compound & space group & system & functional & remark & result \\
\hline
monoclinic Mn2NbS6 & C2/m & - & r2SCAN+rVV10 & - & layer net moment 5.35 μB per formula unit; layer thickness between outermost nuclei 2.97 Å; layer spacing in the crystal 5.90 Å; shortest contact between layers 3.51 Å \\
YMgAlSe4 & Imma & Mg on Y's site, in the growth that favours it most & r2SCAN+rVV10 with HSE06 band edges & further charges may be stable & formation energy with Fermi level in mid gap 0.52 eV \\